HSE06 ΔSCF on r2SCAN+rVV10 geometries predicts that a surface Si atom (bonded to 4 Si, and to S of the adsorbate; level with the adsorbate-free surface's top heavy atom) beside intact adsorbed EtSH on bare Si(111), with adatoms and rest atoms (2×2) (adsorbed at an areal density of 0.65/nm²) (remark: its lab check passed, but had no case like this; the real surface's full reconstruction is left out; at best metastable, as a reacted form is lower) has a Si 2p3/2 core ionization energy (relative to the vacuum level of the surface with no adsorbate, calibrated using one experimental peak) of 105.07 eV and a XPS chemical shift of Si 2p3/2 from the substrate component of 0.97 eV.

LAK on r2SCAN geometries predicts that a Zn atom (bonded to 4 O; 3.34 Å from the defect) at an O vacancy holding one H (charge +1; as H on metal; the missing O was bonded to 2 Ga and 1 Zn; nearest metals Zn at 1.9 Å, Ga at 2.0 Å, Ga at 3.1 Å, Zn at 3.3 Å and Zn at 3.5 Å) in amorphous Ga-Zn-O with Ga:Zn = 1:1 (remark: such values missed their lab check; a learned potential made the glass) has a ⁶⁷Zn quadrupolar coupling constant C_Q of 26.0 MHz.

optB88-vdW//rev-vdW-DF2 gives Ru(EtCp)(dmpd) adsorbed on Ru(10-15) precovered with 5.9 O per nm² (1.69 nm² cell, dmpd: 2,4-dimethylpentadienyl) (remark: the same calculation in rev-vdW-DF2 missed its lab check on clean surfaces; the layer rearranges into a higher form than its reference, and a lower one may exist; the search may have missed a lower arrangement of the layer) an energy of adsorption (negative = exothermic) of -3.36 eV and a coverage-induced change in adsorption energy from the clean surface (positive if weaker) of 0.81 eV.

r2SCAN+rVV10 predicts that the reaction Cl(g) → Cl(surface) on Cl adsorbed on clean Rh(111), coverage 1.3 nm⁻² (surface area of 0.75 nm² per cell) (remark: this method missed its lab check; its electronic state is in doubt; r2SCAN+rVV10's magnetism here may be an artefact) has a mean energy of reaction for building up this coverage from zero of -3.75 eV.

r2SCAN gives an O atom (bonded to 1 In and 2 Ga; to 2 In and 2 Ga without the defect; 3.85 Å from the defect) at an O vacancy (charge +2; the missing O was bonded to 2 In and 1 Ga; nearest metals In at 2.1 Å, In at 2.4 Å, Ga at 2.8 Å, Ga at 3.1 Å and Zn at 3.3 Å) in amorphous indium gallium zinc oxide with an atomic ratio of In:Ga:Zn = 2:3:1 (remark: not checked against measurements; a learned potential made the glass; includes a lasting rearrangement of the glass; without the cell's charged background, about 0.2 eV higher per unit of positive charge; with the core hole its sign may differ) an initial-state O 1s core-level binding energy shift relative to the O average in the defect-free film of 0.07 eV and an initial-state O 1s core-level binding energy shift relative to the same atom in the defect-free structure of 0.05 eV.

DD-r2SCAN gives the Zr_Ga-Vac_Ga complex in β-gallium sesquioxide (4-fold O-coordinated Ga site (mean distance 1.84 Å) and 4-fold O-coordinated Ga site (mean distance 1.84 Å), total magnetic moment 2 μB for q = +2 and 1 μB for q = +1) (remark: the same atoms are lower as another defect; one charge is never the lowest (negative U); the pair isn't bound at some charges; such values missed their lab check) a structural relaxation energy of the q = +2 state from the atomic positions of the q = +1 state of 1.63 eV and a structural relaxation energy of the q = +1 state from the atomic positions of the q = +2 state of 2.67 eV.

HSE06 gives the Ge_Hf defect in zircon-type hafnium(IV) silicate (charge +1, spin 1/2, about C1 symmetry, nucleus: O with 1 Si at 1.57 Å and 1 Hf at 2.08 Å, 2.56 Å from the atom with the most spin) a ¹⁷O principal hyperfine coupling constant (smallest in magnitude) of 2.86 MHz, a principal component of A(¹⁷O) with the second-largest magnitude of 2.99 MHz, a ¹⁷O HFC principal value Aii (greatest in magnitude) of -37.0 MHz and a core-polarization contribution to the ¹⁷O isotropic hyperfine coupling constant of 11.1 MHz.

BEEF-vdW on rev-vdW-DF2 geometries gives an ordered monolayer of the carboxylic acid C9H18O2 (R-COOH → RCOO* + H*, R = octyl, H* on a surface anion) on clean RuO₂(110) surface (molecules packed at 3.4 per nm², 2 to a cell) (remark: not checked against measurements; r2SCAN+rVV10's magnetism here may be an artefact; without spin, though the layer may be magnetic) an energy of reaction per attached molecule starting from the unfunctionalised substrate and the gas (negative if downhill) of -2.42 eV.

r2SCAN predicts that AlSb (F-43m) with Se on 3.12% of the Sb sites (5.4×10²⁰ cm⁻³) (periodic array of neutral dopants, at the undoped r2SCAN+rVV10 lattice, no spin-orbit coupling) (remark: not checked against measurements; its carriers are neither clearly free nor bound) has a L-valley energy relative to the conduction band minimum in the undoped host of 0.229 eV and a Γ-valley offset from the conduction band edge in the undoped material of 0.626 eV.

HSE06 predicts that silicon substituted for carbon near the interface of SiO₂ with the (112̄0) face of 4H-SiC (interface 1, 6.8 Å deep in SiC (4H polytype), site with Si coordination number 4) (remark: one site in one model) has a net spin magnetic moment in charge state +2 of 2 μB, a d_min of the Si atom (bond to Si, q = +2) of 2.175 Å, an intrinsic atomic orbital (IAO) partial charge of Si in charge state +2 of 0.01 e and a Hirshfeld spin on the main spin-bearing atom, Si, q = +2 of 0.45 μB.

r2SCAN+rVV10 predicts that monoclinic (P21/c) Hf0.25Zr0.75O2 with La on 6.25% of the cation sites and compensating vacancies on 1.56% of the O sites (stress-free, one quasi-random Zr23Hf7La2O63 cell) has a mean Bader charge on La atoms of 2.14 e, a mean Bader charge on Zr atoms of 2.67 e, a mean Bader charge on Hf atoms of 2.72 e and a mean Bader charge on O atoms of -1.35 e.

HSE06 gives Bi on Ti's site in anatase TiO2 (space group I41/amd) (charge 0, spin 1/2, about D2d symmetry, nucleus: Ti with 6 O at 1.88 to 1.99 Å, 6.19 Å from the atom with the most spin, mean of 4 alike) (remark: this charge is never the stable one) a principal value of A(⁴⁷Ti) with the smallest magnitude of -1.58 MHz, a principal value of A(⁴⁷Ti) with the second-largest magnitude of -1.70 MHz, a ⁴⁷Ti principal hyperfine coupling constant (largest in magnitude) of -2.18 MHz and a core-polarization contribution to the ⁴⁷Ti isotropic hyperfine coupling of 0.09 MHz.

LAK on r2SCAN+rVV10 geometries gives Os-doped 2H-WS₂ (P63/mmc) with 4.17% of W sites substituted (7.7×10²⁰ cm⁻³) (bulk van der Waals crystal, ordered neutral dopants, lattice fixed at undoped-host r2SCAN+rVV10 values, mm2 (C2v) site, without spin-orbit coupling) (remark: not checked against measurements; the valence band edge is ill-defined) a shift caused by doping in the lowest of the levels split from the top of the valence band of -0.132 eV, a spectral weight of the lowest sublevel of the split valence band edge of 74 %, a dopant-induced energy shift of the second-lowest-lying state split from the valence-band edge of 0.195 eV and a spectral weight of the second-lowest VBM-derived level of 22 %.

HSE06 on r2SCAN geometries predicts that a Ga atom (neighbours O at 1.78, 1.80, 1.88 and 2.01 Å; nearest metal Ga at 2.80 Å; 2.1 Å from the defect) at an O vacancy (charge +1; the missing O was bonded to 3 Ga; nearest metals Ga at 2.1 Å, Ga at 2.5 Å, Ga at 2.6 Å, Zn at 2.7 Å and Ga at 3.5 Å) in amorphous indium gallium zinc oxide with an atomic ratio of In:Ga:Zn = 1:3:2 (remark: not checked against measurements; a learned potential made the glass; this method's Ga and In couplings were 30 to 70% too small in two measured radicals; the isotropic part lacks core polarization; this form is never the stable one in HSE06) has an A_iso(⁶⁹Ga) of 93.0 MHz, a smallest-magnitude principal value of the ⁶⁹Ga hyperfine tensor of 89.0 MHz, a ⁶⁹Ga hyperfine coupling Ayy (intermediate-magnitude principal value) of 90.0 MHz and a ⁶⁹Ga hyperfine tensor eigenvalue of greatest magnitude of 102 MHz.

r2SCAN predicts that the Ga_N defect in Ti₂N (dititanium nitride) (space group P4₂/mnm) has a Ga magnetic moment of 0 μB, a relaxation volume of 19.6 Å3 and a shortest Ga-Ti interatomic distance of 2.31 Å.

r2SCAN gives Pt₂Si (diplatinum silicide) (space group I4/mmm) (under uniaxial tension along [100], all other stress components relaxed) a transverse strain perpendicular to the loading direction and to [010] at 9.7% tensile strain of -1.7 %.